Calculated properties

* Zr7N (R-3): r²SCAN net magnetization 0.00 μB/atom